Calculated properties

rhombohedral InAlP2 (space group R3m), under an applied pressure of 8 GPa
functional: PET-OMat-S (machine-learned potential)
V/N: 21.4 A^3/atom

Cs2SnBr2I4 (space group Imm2), +1.6% uniaxial strain along [001]
functional: PET-OMAD-S (machine-learned potential)
V/N: 41.0 A^3/atom